DFT results

| Compound | System | Method | Remark | Mean energy of the lowest majority-spin Nb d level in the conduction band above the valence band edge [eV] | Lowest majority-spin conduction-band Nb d level, bottom relative to E_VBM [eV] | Majority-spin lowest Nb d band top in the conduction band, referenced to the valence band maximum [eV] | Occupancy of the lowest majority-spin Nb d resonance in the conduction band [%] | Percentage of the lowest majority-spin Nb d level in the conduction band residing on Nb [%] |
|---|---|---|---|---|---|---|---|---|
| MgZnO₂, Pmc2₁ phase, with 12.5% of Zn replaced by Nb (2.6 × 10^21 cm^-3) | ordered (non-random) alloy, ordered array of neutral dopants, undoped-host r2SCAN cell, site point group Cs, SOC off | TASK on r2SCAN geometries | not checked against measurements; the host is distorted throughout the cell; another form is close in energy, and other methods may prefer it | 4.77 | 4.63 | 4.83 | 0.0 | 76 |